DFT results

1. GeSb₂Se₂Te₂, nanosheet, +1.2% equibiaxial in-plane strain: PBEsol (remark: doubtful) electron affinity 4.1 eV
2. Bi₂SeTe₂, nanosheet: HSE06 electron affinity 4.5 eV
3. ordered MoS₁.₅Se₀.₅, nanosheet, uniaxial Δa/a0 = -0.75%, with a the shortest lattice vector: PBEsol (remark: doubtful) electron affinity 3.8 eV
4. Sc₂BiSbSe₄Te₂, nanosheet, -1% equibiaxial in-plane strain: PBEsol (remark: doubtful) electron affinity 3.3 eV